According to DFT (r2SCAN), AgAl3Zr2 in R-3m has an average spin moment per Zr atom including induced moments of 0.76 Bohr magnetons.
At the DFT (r2SCAN) level, CoMgZn2 in I4/mmm shows an average spin moment per Co atom including induced moments of 1.13 Bohr magnetons.
At the DFT (r2SCAN) level, AgCaGe2O6 in C2/c shows an average spin moment per Ag atom including induced moments of 1 Bohr magnetons.
At the DFT (r2SCAN) level, O3TmV in Pnma shows an average spin moment per V atom including induced moments of 1.9 Bohr magnetons.